{"formula": "NpRu2Si2", "sg": "I4/mmm", "case": "(100) surface, 8.2 Å film", "xc": "PBEsol", "net magnetic moment [μB/atom]": 0.75}
{"formula": "Rh₂Co₅Ni(112̄0) surface", "sg": "R3m, #160", "case": "3.8 Å thick", "xc": "r2SCAN", "net magnetic moment [μB/atom]": 1.60}
{"formula": "VSn₃S₃Se₅", "sg": "Pm, #6", "case": "2D sheet, 1L", "xc": "HSE06+D3(BJ)", "net magnetic moment [μB/atom]": 0.08}
{"formula": "Ba₆Ni₂S₃O₅", "sg": "C2, #5", "xc": "PBEsol+U", "net magnetic moment [μB/atom]": 0.25}